Computed values

We ran r²SCAN on Mn₃Pt (P6₃/mmc, #194) (remark: doubtful: a missing or small moment may come from starting with too little spin, or none) and found that its ρ_calc is 12.83 g/cm^3, its mean NN distance is 2.399 Å, its unit cell dimension a is 5.177 Å, its c is 4.014 Å and its average nearest-neighbor distance at the 12-coordinate Pt site is 2.592 Å. When HfNbO₄ (I4̄m2, #119) (under 16 GPa) is calculated with WC, the DOS near E_F (about ±0.2 eV) is 0.595 states/eV per atom.